Calculated properties

ωB97M-V//ωB97X-D3(BJ) predicts that a reaction intermediate for the protolytic cleavage IrF$_6$ + PH$_3$ → Ir(PH$_2$)F$_5$ + HF (gas phase) (quartet state, no reacting bonds besides the old Ir-F and the new H-F) (remark: not checked against measurements; strong spin-orbit coupling is left out) has an enthalpy minus the summed enthalpies of the isolated reactants, all at 298 K of -48.5 kJ mol⁻¹.
PBE0-D3(BJ)//ωB97X-D3(BJ) gives the product complex of the gas-phase abstraction RuOF4 + GeH3 → RuOF3 + GeH3F (doublet) (remark: not checked against measurements) an enthalpy minus the summed enthalpies of the isolated reactants, all at 298 K of -303.9 kJ mol⁻¹.
PW6B95-D3(BJ)//ωB97X-D3(BJ) gives the gas-phase adduct of NiCl$_2$ with H$_2$O$_2$ preceding protonolysis to Ni(OOH)Cl and HCl (triplet state) (remark: not checked against measurements) an enthalpy minus the summed enthalpies of the isolated reactants, all at 298 K of -73.5 kJ mol⁻¹.
ωB97M-V//ωB97X-D3(BJ) predicts that the WH(CH$_3$)$_5$···AlH$_2$(CH$_3$) product complex formed by gas-phase ligand exchange between W(CH$_3$)$_6$ and AlH$_3$ (2S+1 = 1) (remark: not checked against measurements) has an enthalpy minus the summed enthalpies of the isolated reactants, all at 298 K of -179.7 kJ mol⁻¹.
PBE0-D3(BJ)//ωB97X-D3(BJ) gives the product complex of the gas-phase protolysis MoHCp(CO)3 + N2H4 → MoH(NH2NH)(CO)3 + CpH (singlet) (remark: not checked against measurements) an enthalpy minus the summed enthalpies of the isolated reactants, all at 298 K of 99.6 kJ mol⁻¹.
ωB97M-V//ωB97X-D3(BJ) gives a gas-phase ligand-exchange intermediate for TaI$_5$ + Al(N(CH$_3$)$_2$)3 → Ta(N(CH$_3$)$_2$)I4 + Al(N(CH$_3$)$_2$)2I (2S+1 = 1, both reactant-side and product-side bonds present) (remark: not checked against measurements) an enthalpy minus the summed enthalpies of the isolated reactants, all at 298 K of -123.9 kJ mol⁻¹.
PW6B95-D3(BJ)//ωB97X-D3(BJ) gives the reactant complex (RC) for Ga(CH$_3$)$_3$ + CH$_3$CH(CH$_3$)OH → Ga(CH$_3$CH(CH$_3$)O)(CH$_3$)$_2$ + CH$_4$ (protolysis, gas phase) (2S+1 = 1) (remark: not checked against measurements) an enthalpy minus the summed enthalpies of the isolated reactants, all at 298 K of -50.9 kJ mol⁻¹.
ωB97M-V//ωB97X-D3(BJ) gives the gas-phase adduct of SiF$_4$ with HN(CH$_3$)$_2$ preceding protonolysis to SiF$_3$N(CH$_3$)$_2$ and HF (2S+1 = 1) (remark: not checked against measurements) an enthalpy minus the summed enthalpies of the isolated reactants, all at 298 K of -56.4 kJ mol⁻¹.